* tetragonal Ti5NbRh2 (I4/mmm): r²SCAN total magnetic moment per atom 0.00 μB/atom
* Rb2MnF5 (P4/mmm): r2SCAN+U shear modulus 13.4 GPa, Young's modulus (Y) 34.1 GPa, Poisson's ratio (μ) 0.27, mass per unit volume 3.52 g/cm³, bulk modulus of elasticity 22.4 GPa, universal elastic anisotropy index 1.8
* NiPdCu (I4mm): r²SCAN cell volume per atom 12.4 Å³/atom
* rhombohedral La3ScS6 (R-3): r2SCAN+rVV10 calculated direct band gap 2.87 eV